- o-hafnium oxide [Pca21, no. 29], Zr_Hf-O_i complex, charge -1, spin 1/2, about C1 symmetry, nucleus: O with 3 Hf at 2.03 to 2.18 Å, 2.37 Å from the atom with the most spin: r2SCAN on HSE06 geometries (remark: this charge is never the stable one; the electron may be partly the host's own) quadrupolar coupling constant χ of oxygen-17 1.06 MHz, spin density integrated over the atom's Voronoi cell 0.019 electrons